{"compound": "YRu3B2", "space_group": "P6/mmm", "system": "r2SCAN structure", "method": "r2SCAN + SOC + Boltzmann transport with a constant mean free path", "remark": "not checked against measurements", "transverse orbital magnetoresistance Δρ/ρ at Bλ = 100 T nm (averaged over three axes) [%]": 1.6, "transverse orbital magnetoresistance Δρ/ρ at Bλ = 1000 T nm (averaged over three axes) [%]": 38, "three-axis-averaged longitudinal orbital magnetoresistance at Bλ = 100 T·nm [%]": 0.70, "three-axis-averaged longitudinal orbital magnetoresistance at Bλ = 1000 T·nm [%]": 15}
{"compound": "Co", "space_group": "P63/mmc", "system": "under a constant hydrostatic tension of 2 GPa, in tension along [2-1-10], other stresses relaxed, stress and strain counted from the hydrostatic state", "method": "PBEsol", "length of the most stretched Co–Co bond at 0% tensile strain [Å]": 2.464, "length of the most stretched Co–Co bond at 1% tensile strain [Å]": 2.489, "length of the most stretched Co–Co bond at 2.5% tensile strain [Å]": 2.526, "length of the most stretched Co–Co bond at 5% tensile strain [Å]": 2.587, "length of the most stretched Co–Co bond at 6.2% tensile strain [Å]": 2.618, "length of the most stretched Co–Co bond at 7.5% tensile strain [Å]": 2.649}
{"compound": "ferromagnetic Ni(111) with one Ni atom at a depth of 2.0 Å replaced by P", "method": "r2SCAN+rVV10 on rescaled rev-vdW-DF2 geometries", "remark": "the same calculation in rev-vdW-DF2 missed its lab check on pure metals", "substitution energy ΔE_sub (P source: PH₃ gas minus 3/2 H₂, Ni sink: bulk ferromagnetic Ni) [eV]": -1.05, "E_segr from a like site at 4.0 Å depth to this site (negative if exothermic) [eV]": 0.08}
{"compound": "cation-codoped polar orthorhombic HfO₂ containing Y (12.5% of cation sites) and Nb (12.5% of cation sites)", "system": "0 GPa, Hf₂₄Y₄Nb₄O₆₄ quasirandom supercell, single configuration", "method": "r2SCAN+rVV10", "mean strain-clamped static permittivity, electronic plus ionic": 23.6, "static k value along the long a-axis at fixed strain": 20.7, "low-frequency dielectric constant along [010], clamped cell": 25.7, "static relative permittivity εr along the polar c-axis at constant strain": 24.5}
{"compound": "hydrolytic cleavage of the titanium–oxygen bond of the TiO₂ model compound TiF₃-OTi(OH)₃ by H2O in an aqueous medium", "system": "hydrolytic cleavage in neat water with 3 additional explicit waters", "method": "ωB97M-V/SMD//B3LYP-D4", "remark": "this method missed its lab check; the change with temperature is unreliable; the metal has fewer neighbors than in many solids, so may react far more easily than its film; the metal may hold too few waters; ωB97M-V's barriers on metals are below measured ones; forms with a further bridge, which can be much lower, were left out", "largest free energy barrier at 80 °C measured from the reactants or any preceding minimum [kJ mol⁻¹]": 59.3, "log10 of the reaction rate per bond in 1/s from the Eyring equation for pure water at 80 °C": 4.1, "largest free energy barrier at 160 °C measured from the reactants or any preceding minimum [kJ mol⁻¹]": 61.2, "log10 of the reaction rate per bond in 1/s from the Eyring equation for pure water at 160 °C": 5.6}
{"compound": "gaseous Al(N(CH3)2)(CH3)2", "method": "PBE0-D3(BJ)", "total dipole moment [D]": 0.16, "HOMO energy (E_HOMO) [eV]": -6.14, "calculated HOMO–LUMO separation [eV]": 5.76, "vibrational zero-point energy [kJ mol⁻¹]": 402.3, "standard entropy S° at 298 K [J/(mol K)]": 404}
{"compound": "a free-standing (112) film of 5 cation layers cut from tetragonal (P42/nmc) Hf0.5Zr0.5O2", "system": "indexed on a 3.6 × 3.6 × 5.2 Å cell, Hf and Zr in alternate planes, bare", "method": "r2SCAN on r2SCAN+rVV10 geometries", "remark": "not checked against measurements", "energy of the uncleaved crystal above the bulk monoclinic phase (space group P21/c) [meV per cation]": 114.1}
{"compound": "monoclinic hafnium oxide", "system": "substitutional Ti impurity at the Hf site complexed with interstitial H, charge 0, spin 1/2, about C1 symmetry, nucleus: H with 1 O at 0.99 Å and 1 Ti at 2.20 Å, part of the defect, 2.2 Å from the atom with the most spin", "method": "r2SCAN on HSE06 geometries", "¹H Fermi contact coupling [MHz]": 5.82, "¹H anisotropic hyperfine constant b (A∥ = a + 2b) [MHz]": 7.35, "site spin magnetisation (Voronoi-cell integration) [electrons]": 0.013}
{"compound": "ZrSi₂ (zirconium disilicide)", "space_group": "Cmcm", "system": "interstitial Cl", "method": "PBEsol", "remark": "not checked against measurements; a host atom left its site as it relaxed", "formation energy relative to the most stable Cl site in the extreme Zr-rich limit, where a native defect has zero formation energy [eV]": 3.62, "formation energy relative to the most stable Cl site in the extreme Si-rich limit, where a native defect has zero formation energy [eV]": 2.01, "ΔEf relative to the most stable Cl site (midpoint chemical potentials) [eV]": 2.71}
{"compound": "Al₇BN₈", "space_group": "Cm", "system": "substitutional Ta impurity at the Al site, ordered alloy, 4b site with 4 N nearest neighbors at an average distance of 1.90 Å, chemical potentials set to those of the pure elements", "method": "rev-vdW-DF2 with HSE06 band edges", "remark": "not checked against measurements", "defect formation enthalpy with the Fermi energy at midgap [eV]": 2.18, "stable charge state q at midgap EF [e]": 2}
{"compound": "polar orthorhombic HfO₂ (S.G. 29, Pca21), 3.12% O site vacancies, uncompensated", "system": "(001) film, ε_biaxial = +2%, Hf₃₂O₆₂ per cell", "method": "r²SCAN", "remark": "not checked against measurements", "a-axis length [Å]": 5.350, "unit-cell edge b [Å]": 5.128, "c lattice parameter [Å]": 4.985}
{"compound": "porous OSG (SiCOH) with CH3/Si = 2/3 (Si₂₇C₁₈O₄₅H₅₄ cell)", "system": "one CO molecule, most favorable site in one cell, center to nearest glass atom 2.81 Å before insertion, shortest contact after insertion 2.84 Å for C–H", "method": "r2SCAN+rVV10", "remark": "not checked against measurements; the glass is a bond-switching model", "ΔE_sol (free gas → dissolved state, negative if exothermic) [eV]": -0.24, "change in zero-point energy on dissolution [eV]": 0.02}